DFT results

Within RPBE//rev-vdW-DF2, the loss of one H atom from adsorbed SiHF to the Mo(111) surface, leaving SiF* and H* is found to have an activation energy from the adsorbed reactant of 0.15 eV.
the reaction Ru(C2H5)Cp(CO)2* → Ru(CH3CH)Cp(CO)2* + H* on Ru(0001) precovered with 7.5 H per nm² (1.59 nm² cell) was studied in rev-vdW-DF2 (remark: this method missed its lab check on clean surfaces' barriers), where its activation energy from the adsorbed reactant equals 0.27 eV, its energy of the activated complex relative to the reactant in the gas phase equals -2.33 eV and its change in apparent activation energy relative to the clean surface, both measured from the gas phase equals 0.20 eV.